| compound | space group | case | theory | remark | highest Γ-point phonon frequency [1/cm] |
|---|---|---|---|---|---|
| ordered MgHf₀.₅Zr₁.₅In₃ | #107 | at a pressure of 4.5 GPa | r2SCAN | without LO-TO splitting | 252 |